[r²SCAN] GaN (P6₃mc), nitrogen interstitial at an a-type edge dislocation threading along [0001], Burgers vector 1/3⟨11-20⟩, line along [0001], glide plane (1-100), core structure: 5/7 ring, one defect per 10.4 Å of line: separation between the most favourable binding site and the centre of the dislocation core in charge state +1 = 0.5 Å, excess Voronoi volume of its most stable site in the clean dislocation core, for charge state +1 = -1.6 %